Calculated properties

## hexagonal zirconium (Zr) (P6_3/mmc, hexagonal), Y diffusing by the vacancy mechanism, Zr-site substitutional–vacancy pair, vacancy also on the Zr site
r²SCAN results
magnetic moment of Y (at the transition state): 0 μB
relaxation volume (at the transition state): -6.0 Å³
shortest Y-Zr distance (at the transition state): 3.17 Å